First-principles data

With rev-vdW-DF2//r²SCAN+rVV10, we obtain for MoF6 adsorbed on (2×1) oxygen-covered W(110) surface (½ ML in threefold sites) (lateral cell area: 1.13 nm²) (remark: not checked against measurements; includes a rearrangement of the surface) an energy change on adsorption of the intact molecule (negative if bound) of -1.22 eV.
Calculations on TiCl4 adsorbed on a full inhibitor layer of acetic acid (bound by AcOH + NH2* → C2H3O2* + NH3; 4.3 per nm²), less one molecule per cell, on amorphous Si3N4 with surface densities of 4.3 NH2 and 4.3 NH per nm² (lateral cell area: 1.16 nm²) with rev-vdW-DF2//r²SCAN+rVV10 (remark: not checked against measurements; one patch of a glass that a learned potential made; the slab has a lower form) yield an energy change on adsorption of the intact molecule (negative if bound) of -1.14 eV.
Calculations on dicarbonyl(cyclopentadienyl)cobalt adsorbed on clean (100) surface of TiN (lateral cell area: 1.16 nm²) with RPBE//r²SCAN+rVV10 (remark: not checked against measurements; the adsorbed molecule has a nearly broken bond) yield an energy change on adsorption of the intact molecule (negative if bound) of -0.07 eV.
With rev-vdW-DF2//r²SCAN+rVV10, we obtain for bis(ethylcyclopentadienyl)ruthenium adsorbed on a full inhibitor layer of trichloro(propyl)silane (bound by Si(nPr)Cl3 → SiC3H7Cl* + 2 Cl*; 1.3 per nm²) on Ru (0001), bare (lateral cell area: 1.57 nm²) (remark: not checked against measurements) an energy change on adsorption of the intact molecule (negative if bound) of -1.33 eV.